Compound, Symmetry, Case, Method, Remark, Result
HfTi2N3, P-3m1, "F substituting for N (next to 6 Ti), 1 in 12", DFT-LDA, -, mean density of states in a window of roughly ±0.4 eV centred on E_F 0.407 states/eV per atom
C2P2Te, -, nanosheet, r²SCAN, -, mean density of states in a window of roughly ±0.4 eV centred on E_F 0.197 states/eV per atom
ZrPtSi2, Pmma, -, DFT-LDA, -, mean density of states in a window of roughly ±0.4 eV centred on E_F 0.521 states/eV per atom
B11 ZrAg, P4/nmm, "indium atom occupying a silver lattice site (In_Ag), 1/16 substitution", r2SCAN+D3(BJ)-ATM, -, mean density of states in a window of roughly ±0.4 eV centred on E_F 0.508 states/eV per atom
In7Bi, P-6m2, -, LAK, "doubtful: the k-mesh, or the interpolation on it, may be too coarse", mean density of states in a window of roughly ±0.4 eV centred on E_F 0.479 states/eV per atom
Heusler Ni2MnIn, -, "neutral indium-on-nickel antisite defect (In_Ni), 32 atoms/cell", GGA-PBE, -, mean density of states in a window of roughly ±0.4 eV centred on E_F 0.655 states/eV per atom; spin polarization P close to the Fermi level -29.88 %; net spin magnetic moment per cell 33.43 μB; largest local spin magnetic moment μ_spin 3.576 μB
Ge2Si3C3Sn2, Cm, "neutral lithium at an interstitial site (Li_i), 30 atoms/cell", GGA-PBEsol, -, mean density of states in a window of roughly ±0.4 eV centred on E_F 0.130 states/eV per atom
Zr3CN, R3c, "S substituting for C, 1 in 6", r2SCAN+D3(BJ)-ATM, -, mean density of states in a window of roughly ±0.4 eV centred on E_F 0.539 states/eV per atom
purple plague (Al2Au), -, "platinum atom occupying a gold lattice site (Pt_Au), 1/8 substitution", LDA (VWN), -, mean density of states in a window of roughly ±0.4 eV centred on E_F 0.318 states/eV per atom
ordered Sn0.625Ge0.375, P-43m, "aluminum atom occupying a germanium lattice site (Al_Ge), 1/12 substitution", r²SCAN, -, mean density of states in a window of roughly ±0.4 eV centred on E_F 0.101 states/eV per atom
B2 AlRh, -, "zinc atom occupying an aluminum lattice site (Zn_Al), 1/16 substitution", GGA-PBE, doubtful, mean density of states in a window of roughly ±0.4 eV centred on E_F 0.258 states/eV per atom
silver subfluoride (Ag2F), -, "neutral silver interstitial (Ag_i), 27 atoms/cell", GGA-PBEsol, -, mean density of states in a window of roughly ±0.4 eV centred on E_F 0.147 states/eV per atom